NaInCr2O8·2H2O in C2/m was studied in r²SCAN, where its elastic modulus c44 equals 23.8 GPa, its elastic modulus c55 equals 20.2 GPa, its elastic modulus c66 equals 13.2 GPa, its elastic modulus c15 equals -9.6 GPa, its elastic modulus c25 equals 2.1 GPa and its elastic modulus c35 equals 3.5 GPa.
Ca3Pd4Al7 in C2/m was studied in r²SCAN, where its elastic modulus c11 equals 145 GPa, its elastic modulus c12 equals 57.0 GPa, its elastic modulus c13 equals 55.7 GPa, its elastic modulus c22 equals 158 GPa, its elastic modulus c23 equals 67.1 GPa and its elastic modulus c33 equals 128 GPa.
Within r²SCAN, AsCa2O7P in Cm is found to have an elastic modulus c46 of 23.9 GPa.
Within r²SCAN, CCoTi in P-62m is found to have an elastic modulus c11 of 496 GPa, an elastic modulus c12 of 139 GPa, an elastic modulus c13 of 183 GPa, an elastic modulus c33 of 475 GPa and an elastic modulus c44 of 189 GPa.
Na6Zn(SO4)4·2H2O in P-1 was studied in r²SCAN, where its elastic modulus c24 equals -4.4 GPa, its elastic modulus c25 equals 4.5 GPa, its elastic modulus c26 equals 2.0 GPa, its elastic modulus c34 equals 3.3 GPa, its elastic modulus c35 equals -3.2 GPa and its elastic modulus c36 equals 3.6 GPa.
YFe3Si2 in P63/mmc was studied in r²SCAN, where its elastic modulus c11 equals 259 GPa, its elastic modulus c12 equals 119 GPa, its elastic modulus c13 equals 49.5 GPa, its elastic modulus c33 equals 194 GPa and its elastic modulus c44 equals 80.1 GPa.
Within r²SCAN, Sc2Se4Y in P2/m is found to have an elastic modulus c44 of 47.2 GPa, an elastic modulus c55 of 51.0 GPa, an elastic modulus c66 of 41.6 GPa, an elastic modulus c15 of -20.7 GPa, an elastic modulus c25 of 14.1 GPa and an elastic modulus c35 of -7.2 GPa.
nickel tungstate (NiWO4) in P2_1/c was studied in r2SCAN+U, where its elastic modulus c44 equals 151 GPa, its elastic modulus c55 equals 96.4 GPa, its elastic modulus c66 equals 148 GPa, its elastic modulus c15 equals 19.5 GPa, its elastic modulus c25 equals -35.9 GPa and its elastic modulus c35 equals -6.1 GPa.
Rb2Mg(SeO4)2·6H2O in P21/c was studied in r²SCAN, where its elastic modulus c44 equals 8.8 GPa, its elastic modulus c55 equals 13.9 GPa, its elastic modulus c66 equals 5.8 GPa, its elastic modulus c15 equals -4.2 GPa, its elastic modulus c25 equals 1.5 GPa and its elastic modulus c35 equals -1.2 GPa.
Within r²SCAN, Cr8Cu3S16Sn in R3m is found to have an elastic modulus c11 of 151 GPa, an elastic modulus c12 of 69.9 GPa, an elastic modulus c13 of 62.2 GPa, an elastic modulus c33 of 150 GPa, an elastic modulus c44 of 34.9 GPa and an elastic modulus c14 of -5.5 GPa.
Within r²SCAN, minium (red lead) is found to have an elastic modulus c11 of 49.2 GPa, an elastic modulus c12 of 48.4 GPa, an elastic modulus c13 of 30.7 GPa, an elastic modulus c33 of 115 GPa, an elastic modulus c44 of 16.1 GPa and an elastic modulus c66 of 28.7 GPa.
IrSi3Y3 in C2/m was studied in r²SCAN, where its elastic modulus c11 equals 197 GPa, its elastic modulus c12 equals 71.4 GPa, its elastic modulus c13 equals 41.5 GPa, its elastic modulus c22 equals 208 GPa, its elastic modulus c23 equals 66.8 GPa and its elastic modulus c33 equals 214 GPa.
HfNbCAs in P63mc was studied in r²SCAN, where its elastic modulus c11 equals 337 GPa, its elastic modulus c12 equals 106 GPa, its elastic modulus c13 equals 136 GPa, its elastic modulus c33 equals 369 GPa and its elastic modulus c44 equals 174 GPa.
NiSe3O9 in Cc was studied in r2SCAN+U, where its elastic modulus c46 equals -2.2 GPa.
CH3N4NaO2 in P21/c was studied in r2SCAN+rVV10, where its elastic modulus c11 equals 35.4 GPa, its elastic modulus c12 equals 11.3 GPa, its elastic modulus c13 equals 21.3 GPa, its elastic modulus c22 equals 73.1 GPa, its elastic modulus c23 equals 34.7 GPa and its elastic modulus c33 equals 72.1 GPa.
Within r²SCAN, NiRh2Zn in I-4m2 is found to have an elastic modulus c11 of 283 GPa, an elastic modulus c12 of 200 GPa, an elastic modulus c13 of 179 GPa, an elastic modulus c33 of 314 GPa, an elastic modulus c44 of 113 GPa and an elastic modulus c66 of 115 GPa.
Within r²SCAN, CuLa2NiZn4 in Amm2 is found to have an elastic modulus c44 of 23.7 GPa, an elastic modulus c55 of 27.0 GPa and an elastic modulus c66 of 59.0 GPa.
CaGaMgPt in Cmc2_1 was studied in r²SCAN, where its elastic modulus c44 equals 26.3 GPa, its elastic modulus c55 equals 53.1 GPa and its elastic modulus c66 equals 29.4 GPa.
Within r²SCAN, H2KO3PS in Cm is found to have an elastic modulus c11 of 37.3 GPa, an elastic modulus c12 of 26.8 GPa, an elastic modulus c13 of 13.9 GPa, an elastic modulus c22 of 59.3 GPa, an elastic modulus c23 of 8.1 GPa and an elastic modulus c33 of 42.2 GPa.
Within r²SCAN, Ge2LaNi5 in Immm is found to have an elastic modulus c11 of 195 GPa, an elastic modulus c12 of 97.9 GPa, an elastic modulus c13 of 111 GPa, an elastic modulus c22 of 262 GPa, an elastic modulus c23 of 84.1 GPa and an elastic modulus c33 of 245 GPa.
Within r²SCAN, Mg2Sr5Zn in Pbam is found to have an elastic modulus c44 of 13.1 GPa, an elastic modulus c55 of 15.0 GPa and an elastic modulus c66 of 7.8 GPa.
Within r²SCAN, HfTaN in P3m1 is found to have an elastic modulus c11 of 438 GPa, an elastic modulus c12 of 153 GPa, an elastic modulus c13 of 137 GPa, an elastic modulus c33 of 472 GPa, an elastic modulus c44 of 136 GPa and an elastic modulus c14 of -46.6 GPa.
Mg6SeS5 in C2/m was studied in r²SCAN, where its elastic modulus c44 equals 53.5 GPa, its elastic modulus c55 equals 53.6 GPa, its elastic modulus c66 equals 55.5 GPa, its elastic modulus c15 equals 3.1 GPa, its elastic modulus c25 equals -3.2 GPa and its elastic modulus c35 equals 0.0 GPa.
CCaCsFO3 in P-62m was studied in r²SCAN, where its elastic modulus c11 equals 99.9 GPa, its elastic modulus c12 equals 38.1 GPa, its elastic modulus c13 equals 29.9 GPa, its elastic modulus c33 equals 94.9 GPa and its elastic modulus c44 equals 22.7 GPa.